NaLi2BiBr6 (R-3), +0.75% (0001) biaxial strain | PBEsol+D3 | energy difference ΔE with respect to the unstrained lattice 0.430 meV atom⁻¹ | average in-plane stress (σ_xx + σ_yy)/2 (tensile > 0) 0.332 GPa
Ca2Sn3Al (P1) | HISS | average volume per atom 26.9 Å^3/atom
MgNiPd2 (P4/mmm) | MS1 (remark: doubtful) | density of states within about 0.2 eV of the Fermi energy 0.686 states/eV per atom | avg. Fermi velocity v_F 3.286 10⁵ m/s
PdAg4Sn (C2/m) | r²SCAN | density of states within about 0.2 eV of the Fermi energy 0.298 states/eV per atom
ZrRu3B (Pm-3m) | SevenNet-0 (machine-learned potential) (remark: without LO-TO splitting) | highest-frequency Γ mode without LO–TO splitting 462 cm⁻¹
MgCdZnSe3 (R3m) | HSEsol (remark: without LO-TO splitting) | highest-frequency Γ mode without LO–TO splitting 301 cm⁻¹
PtMn (P4/mmm), -0.8% uniaxial strain along [001] | rev-vdW-DF2 | magnetic moment 0.00 μB per atom
wurtzite CdTe (P63mc), -0.5% uniaxial strain along [0001] | HSE | minimum optical phonon frequency ω_min at the Γ point (imaginary modes negative) 29.95 cm⁻¹
La2Au (P-3m1) | GGA-PBEsol | density of states within about 0.2 eV of the Fermi energy 0.978 states/eV per atom | arithmetic mean of the Voigt and Reuss shear moduli 13.15 GPa | polycrystalline Young's modulus (Hill) 34.72 GPa | elastic constant C11 46.06 GPa | elastic constant C12 15.36 GPa | elastic constant C13 26.18 GPa
LiMg2NS (P4/mmm) | HSE06+BSE | R at 589 nm 20.49 % | optical constant n at 589 nm 2.654
KBaSF (P4/nmm) | r²SCAN | total (electronic + ionic) dielectric constant 13.6
NbMn4In (F-43m) | HSE12s | elastic constant C44 71.68 GPa | largest atomic spin magnetic moment 4.301 μ_B | Poisson's ratio (Voigt–Reuss–Hill average) 0.164 | polycrystalline longitudinal sound velocity 5.023 km s⁻¹ | transverse wave speed c_T in a polycrystalline solid 3.185 km s⁻¹ | Debye temperature Θ_D from the average sound velocity 392.5 K